Sr4Cr2C in I41/amd, #141
functional: PBEsol
remark: not the ground state
net magnetization: 1.51 μB/atom

wurtzite MgTe, applied [1-100]–[11-20] shear of +5.4%
functional: HSE03
average electron effective mass: 0.18 mₑ

Li2RaGeSe4 in I-42m, #121, under uniaxial strain of -2.4% in the [100] direction, other dimensions fixed
functional: HSE06
calculated bandgap energy: 2.43 eV

Lu3IrCo2 in P-3m1
functional: GAM
net magnetization: 0.09 μB/atom

Ag2CuPS4 in I-42m
functional: MACE-MPA-0 (machine-learned potential)
bulk modulus B: 56 GPa

C4Cl3CoO4Ge in R3, at 2 GPa
functional: rVV10
average electron effective mass: 1.79 mₑ

Co4CuSe8 in F-43m, #216, uniaxial strain ∥ [001]: +1.2%
functional: r2SCAN
density: 6.395 g cm⁻³
avg. NN distance rNN: 2.344 angstrom
minimum first-shell coordination distance d_min of Cu: 2.339 angstrom
longest Cu–X distance (X = first-shell neighbor): 2.339 angstrom
average transverse strain: -0.413 %

PbCuAsS4 in I-4, #82, I-4 ordering, 33% unlike pairs
functional: BEEF-vdW
remark: doubtful: it includes the strain energy of another functional's geometry
total energy with respect to the I-4 configuration with 100% unlike-atom pairs: 87.64 meV per atom

face-centered cubic Rn
functional: rVV10
remark: doubtful: two programs disagree under rVV10
atomic volume: 58.8 Å³/atom

KTaO3 in R-3
functional: r2SCAN
speed of sound (shear waves, polycrystal): 2.520 km s⁻¹
Debye temperature from elastic constants: 338.1 K
lab value: KTaO3 (Pm-3m): Debye temperature 311 K (single crystal)

HfS2 in P63/mmc, #194
functional: HSE06+D3(BJ)
calculated direct gap Eg,dir: 1.789 eV

Fe3Pd in Pmmn
functional: MS-PBEl
net magnetization: 2.28 μB/atom

CdGeO3 in R-3c, #167
functional: PBEsol
remark: doubtful
εs: 51.5

Ti2CuAl in P21/m, #11, under uniaxial strain of +2.4% in the [100] direction, other dimensions fixed
functional: r2SCAN
D(E) averaged from about 0.2 eV below to about 0.2 eV above EF: 0.720 states/eV per atom
ΔE vs. the undeformed cell: 4.829 meV per atom
axial stress under uniaxial loading (tensile positive): 4.266 GPa

Ba2SrSn2O7 in I4/mmm, #139
functional: PBEsol
remark: doubtful
directional harmonic mean hole mass ⟨1/mh*⟩⁻¹: 1.669 mₑ

Al7NP6 in I-4m2, #119
functional: PET-MAD-S 1.6+D3(BJ) (machine-learned potential)
atomic volume: 18.5 Å³/atom